Calculated properties

Compound, Symmetry, measured, Method, Modulus of rigidity (Hill average) [GPa], E_Hill [GPa], C11 [GPa], C12 [GPa], C13 [GPa], C33 [GPa]
corundum-type Ti2O3, R-3c, "shear modulus 93.92 GPa (α-Al2O3 type, 300 K, Hill average of single-crystal constants, ultrasonic pulse)", MACE-MPA-0 (machine-learned potential), 48.75, 135.7, 265.7, 181.4, 178.6, 268.3